Calculated properties

Formula, Space group, Theory, Enthalpy of formation [eV atom⁻¹]
tetragonal Al₄CdIn₂La, P4/mmm, DFT (PBEsol), -0.1
Y2NiP, Amm2, DFT (r2SCAN), -1.1